K$_{2}$CdGeTe$_{4}$ (I$\bar{4}$2m) | r²SCAN | magnetic moment 0.00 μB/atom
ZrTi3N (Cm), (20-1) surface | r²SCAN | F adsorption energy (r2SCAN) -2.987 eV
aluminum monosulfide (P6$_{3}$/mmc) | HSE06+D3 | calculated band gap 2.00 eV
La$_{2}$Au$_{3}$In$_{5}$ (100) (Cmc2$_{1}$) | r²SCAN | r2SCAN molecular adsorption energy of NH$_{3}$ -1.05 eV